Calculated properties

Compound & Symmetry & Theory & Remark & Enthalpy of formation [eV atom⁻¹] \\
\hline
ZnNaK$_{2}$F$_{6}$ & Fm$\bar{3}$m & DFT (PBEsol) & - & -2.4 \\
Al$_{3}$NiIr$_{2}$Y$_{3}$ & P$\bar{6}$2m & OFR2 & doubtful: it includes the strain energy of another functional's geometry & -0.8 \\
Na$_{5}$HF$_{4}$ & C2/m & OFR2 & doubtful: it includes the strain energy of another functional's geometry & -2.2 \\
W2RuNi2Si4 & P3m1 & DFT (PBEsol) & - & -0.1 \\
Ti3NiS6 & R-3 & vdW-DF2 & doubtful: it includes the strain energy of another functional's geometry & -1.3 \\
Sn3SiO8 & P3m1 & MS2 & - & -1.7 \\
Al$_{2}$NiPtTi$_{2}$ & P$\bar{6}$m2 & SOGGA & doubtful: it includes the strain energy of another functional's geometry & -0.7 \\
Au$_{2}$PtMg$_{3}$ & P4/mmm & hybrid DFT (HSE06) & doubtful: it includes the strain energy of another functional's geometry & -0.7 \\